1. glassy Al$_{3}$NO$_{3}$, Ag interstitial defect (Ag$_{i}$), ⟨…⟩ over sites: HSE (remark: this method failed its lab check in oxides; a learned potential made the glass; only 2 of 6 sites gave a value) effective correlation energy U for charge state +1 3.35 eV
2. glassy La$_{2}$Si$_{2}$O$_{7}$, Ni at the Si position (Ni$_{Si}$), ⟨…⟩ over sites: HSE (remark: this method failed its lab check; a learned potential made the glass) effective correlation energy U for charge state -2 2.21 eV
3. glassy SiN$_{1.333}$, Ru at the Si position (Ru$_{Si}$), ⟨…⟩ over sites: HSE (remark: this method failed its lab check in oxides; a learned potential made the glass; only 3 of 6 sites gave a value) effective correlation energy U for charge state +1 0.72 eV
4. glassy ZrO$_{2}$, Fe at the Zr position (Fe$_{Zr}$), ⟨…⟩ over sites: HSE (remark: this method failed its lab check; a learned potential made the glass) effective correlation energy U for charge state -1 2.28 eV